Computed values

Crystal & Symmetry & Method & Magnetisation [T] & Spin polarisation at Fermi level [%] \\
\hline
rhombohedral V$_{3}$Cr$_{3}$Ge$_{2}$ & R32 & r²SCAN & 0.074 & 31 \\